Calculated properties

Q: What does PET-OMat-S (machine-learned potential) give for a two-dimensional crystal of Mo1 S4 W1 (biaxial strain ε_∥ = +2.25%) (remark: without LO-TO splitting)?
A: The maximum zone-center phonon frequency (no LO-TO splitting) is 436 cm-1.

Task: estimate the PET-OMAD-S (machine-learned potential) result for Ge1 Pt4 Si3 [Cmc2₁, #36] ((001) in-plane biaxial strain of +1%).
Answer: strain-induced change in total energy 1.978 meV atom⁻¹ and ⟨σ_∥⟩ (tension positive) 2.010 GPa